DFT results

With RPBE, we obtain for a Ge dangling bond (backed by two Si and one Ge) near the interface of SiO2 on relaxed Si0.5Ge0.5(001) (0.5 Å into the Si0.5Ge0.5 from interface 2, total charge 0, reaction: Ge• + HCl → Ge-Cl + H) (remark: one path at one site in one model; a route with other bond changes is lower; the released atom ends up bonded, not free; not checked against measurements) a transition-state energy relative to the isolated neutral dangling bond and gas-phase HCl of 1.75 eV.